Computed values

## α-Al2O3, defect pair of a Mg-on-Al substitution and an Y-on-Al substitution, most stable geometry for each charge state
hybrid DFT (HSE06) results
remark: the supercell may bias an open shell's anisotropy; not checked against measurements
CTL (+1/0) referenced to the valence band edge, cell volume changed hydrostatically by -1.5%: 0.361 eV
CTL (+1/0) referenced to the valence band edge, cell volume changed hydrostatically by +1.5%: 0.459 eV
Fermi level above E_V at which the stable charge state changes between +1 and 0, with -2% biaxial strain in the (001) plane: 0.215 eV
Fermi level above E_V at which the stable charge state changes between +1 and 0, with +2% biaxial strain in the (001) plane: 0.396 eV
CTL (+1/0) from the valence band edge at -1% strain, [100] uniaxial loading, most favourable orientation: 0.376 eV
CTL (+1/0) from the valence band edge at +1% strain, [100] uniaxial loading, most favourable orientation: 0.415 eV

## low quartz (SiO2), defect pair of a S-on-O substitution and a Zr-on-Si substitution, most stable geometry for each charge state
hybrid DFT (HSE06) results
remark: the supercell may bias an open shell's anisotropy; depends on the cell's size; not checked against measurements
CTL (+2/+1) referenced to the valence band edge, cell volume changed hydrostatically by -1.5%: 1.513 eV
CTL (+2/+1) referenced to the valence band edge, cell volume changed hydrostatically by +1.5%: 1.439 eV
Fermi level above E_V at which the stable charge state changes between +2 and +1, with -2% biaxial strain in the (001) plane: 1.473 eV
Fermi level above E_V at which the stable charge state changes between +2 and +1, with +2% biaxial strain in the (001) plane: 1.479 eV
CTL (+2/+1) from the valence band edge at -1% strain, [100] uniaxial loading, most favourable orientation: 1.470 eV
CTL (+2/+1) from the valence band edge at +1% strain, [100] uniaxial loading, most favourable orientation: 1.541 eV

## monoclinic ZrO2 (No. 14), defect pair of a Ge-on-Zr substitution and a Nb-on-Zr substitution, most stable geometry for each charge state
hybrid DFT (HSE06) results
remark: its two charges lie on unlike sites or axes; not checked against measurements
CTL (+1/-1) referenced to the valence band edge, cell volume changed hydrostatically by -1.5%: 3.799 eV
CTL (+1/-1) referenced to the valence band edge, cell volume changed hydrostatically by +1.5%: 3.582 eV
Fermi level above E_V at which the stable charge state changes between +1 and -1, with -2% biaxial strain in the (001) plane: 4.077 eV
Fermi level above E_V at which the stable charge state changes between +1 and -1, with +2% biaxial strain in the (001) plane: 3.377 eV
thermodynamic transition level ε(+1/-1) relative to the valence band maximum, uniaxial stress along [100] giving -1% strain: 3.756 eV
thermodynamic transition level ε(+1/-1) relative to the valence band maximum, uniaxial stress along [100] giving +1% strain: 3.604 eV

## 4H-SiC, defect pair of a Be-on-Si substitution and H at an interstitial site, most stable geometry for each charge state
hybrid DFT (HSE06) results
remark: its two charges lie on unlike sites or axes; not checked against measurements
CTL (0/-1) referenced to the valence band edge, cell volume changed hydrostatically by -1.5%: 0.317 eV
CTL (0/-1) referenced to the valence band edge, cell volume changed hydrostatically by +1.5%: 0.324 eV
Fermi level above E_V at which the stable charge state changes between 0 and -1, with -2% biaxial strain in the (001) plane: 0.283 eV
Fermi level above E_V at which the stable charge state changes between 0 and -1, with +2% biaxial strain in the (001) plane: 0.239 eV
CTL (0/-1) from the valence band edge at -1% strain, [100] uniaxial loading, most favourable orientation: 0.295 eV
CTL (0/-1) from the valence band edge at +1% strain, [100] uniaxial loading, most favourable orientation: 0.317 eV

## wurtzite GaN (P63mc), In on Ga's site next to a vacancy of N, in its lowest form at each charge
hybrid DFT (HSE06) results
remark: a charge isn't stable at this strain; not checked against measurements
CTL (+2/+1) referenced to the valence band edge, cell volume changed hydrostatically by -1.5%: -0.105 eV
Fermi level above E_V at which the stable charge state changes between +2 and +1, with -2% biaxial strain in the (001) plane: -0.294 eV
CTL (+2/+1) from the valence band edge at -1% strain, [100] uniaxial loading, most favourable orientation: -0.080 eV

## rock salt MgO, defect pair of a Ga-on-Mg substitution and a N-on-O substitution, most stable geometry for each charge state
hybrid DFT (HSE06) results
remark: the supercell may bias an open shell's anisotropy; not checked against measurements
CTL (+1/0) referenced to the valence band edge, cell volume changed hydrostatically by -1.5%: 1.573 eV
CTL (+1/0) referenced to the valence band edge, cell volume changed hydrostatically by +1.5%: 1.584 eV
charge transition level ε(+1/0) relative to the VBM at -2% biaxial strain in the (001) plane, most favorable defect orientation: 1.511 eV
charge transition level ε(+1/0) relative to the VBM at +2% biaxial strain in the (001) plane, most favorable defect orientation: 1.545 eV
CTL (+1/0) from the valence band edge at -1% strain, [110] uniaxial loading, most favourable orientation: 1.566 eV
CTL (+1/0) from the valence band edge at +1% strain, [110] uniaxial loading, most favourable orientation: 1.565 eV

## HfZrO4 (No. 7), defect pair of a Si-on-Hf substitution and a W-on-Hf substitution, ordered phase of the alloy, minimum-energy defect configuration at each q
hybrid DFT (HSE06) results
remark: the supercell may bias an open shell's anisotropy; not checked against measurements
CTL (+2/+1) referenced to the valence band edge, cell volume changed hydrostatically by -1.5%: 3.318 eV
thermodynamic transition level ε(+2/+1) relative to the valence band maximum, uniaxial stress along [100] giving -1% strain: 3.257 eV
thermodynamic transition level ε(+2/+1) relative to the valence band maximum, uniaxial stress along [100] giving +1% strain: 3.309 eV

## wurtzite ZnO, defect pair of a N-on-O substitution and Li at an interstitial site, most stable geometry for each charge state
hybrid DFT (HSE06) results
remark: not checked against measurements
CTL (+1/0) referenced to the valence band edge, cell volume changed hydrostatically by -1.5%: 0.812 eV
CTL (+1/0) referenced to the valence band edge, cell volume changed hydrostatically by +1.5%: 0.859 eV
Fermi level above E_V at which the stable charge state changes between +1 and 0, with -2% biaxial strain in the (001) plane: 0.787 eV
Fermi level above E_V at which the stable charge state changes between +1 and 0, with +2% biaxial strain in the (001) plane: 0.972 eV
CTL (+1/0) from the valence band edge at -1% strain, [100] uniaxial loading, most favourable orientation: 0.796 eV
CTL (+1/0) from the valence band edge at +1% strain, [100] uniaxial loading, most favourable orientation: 0.836 eV

## cubic BAs (F-43m), As on B's site next to Si on B's site, in its lowest form at each charge
hybrid DFT (HSE06) results
remark: not checked against measurements
CTL (0/-1) referenced to the valence band edge, cell volume changed hydrostatically by -1.5%: 1.571 eV
CTL (0/-1) referenced to the valence band edge, cell volume changed hydrostatically by +1.5%: 1.570 eV
charge transition level ε(0/-1) relative to the VBM at -2% biaxial strain in the (001) plane, most favorable defect orientation: 1.471 eV
charge transition level ε(0/-1) relative to the VBM at +2% biaxial strain in the (001) plane, most favorable defect orientation: 1.369 eV
CTL (0/-1) from the valence band edge at -1% strain, [110] uniaxial loading, most favourable orientation: 1.537 eV
CTL (0/-1) from the valence band edge at +1% strain, [110] uniaxial loading, most favourable orientation: 1.537 eV

## monoclinic HfO2 (P21/c), S on O's site next to W on Hf's site, in its lowest form at each charge
hybrid DFT (HSE06) results
remark: the supercell may bias an open shell's anisotropy; its two charges lie on unlike sites or axes; not checked against measurements
CTL (+2/+1) referenced to the valence band edge, cell volume changed hydrostatically by -1.5%: 2.927 eV
CTL (+2/+1) referenced to the valence band edge, cell volume changed hydrostatically by +1.5%: 2.549 eV
Fermi level above E_V at which the stable charge state changes between +2 and +1, with -2% biaxial strain in the (001) plane: 2.660 eV
Fermi level above E_V at which the stable charge state changes between +2 and +1, with +2% biaxial strain in the (001) plane: 2.822 eV
thermodynamic transition level ε(+2/+1) relative to the valence band maximum, uniaxial stress along [100] giving -1% strain: 2.786 eV
thermodynamic transition level ε(+2/+1) relative to the valence band maximum, uniaxial stress along [100] giving +1% strain: 2.666 eV

## HfSiO4 (I41/amd), N on O's site next to interstitial H, in its lowest form at each charge
hybrid DFT (HSE06) results
remark: not checked against measurements
CTL (+2/0) referenced to the valence band edge, cell volume changed hydrostatically by -1.5%: 1.164 eV
CTL (+2/0) referenced to the valence band edge, cell volume changed hydrostatically by +1.5%: 1.202 eV
Fermi level above E_V at which the stable charge state changes between +2 and 0, with -2% biaxial strain in the (001) plane: 1.210 eV
Fermi level above E_V at which the stable charge state changes between +2 and 0, with +2% biaxial strain in the (001) plane: 1.188 eV
CTL (+2/0) from the valence band edge at -1% strain, [100] uniaxial loading, most favourable orientation: 1.187 eV
CTL (+2/0) from the valence band edge at +1% strain, [100] uniaxial loading, most favourable orientation: 1.181 eV

## zinc-blende AlAs (F-43m), Si on Al's site next to Si on Al's site, in its lowest form at each charge
hybrid DFT (HSE06) results
remark: the pair may not be bound; not checked against measurements
CTL (+2/0) referenced to the valence band edge, cell volume changed hydrostatically by -1.5%: 1.688 eV
CTL (+2/0) referenced to the valence band edge, cell volume changed hydrostatically by +1.5%: 1.677 eV
charge transition level ε(+2/0) relative to the VBM at -2% biaxial strain in the (001) plane, most favorable defect orientation: 1.610 eV
charge transition level ε(+2/0) relative to the VBM at +2% biaxial strain in the (001) plane, most favorable defect orientation: 1.530 eV
CTL (+2/0) from the valence band edge at -1% strain, [110] uniaxial loading, most favourable orientation: 1.615 eV
CTL (+2/0) from the valence band edge at +1% strain, [110] uniaxial loading, most favourable orientation: 1.633 eV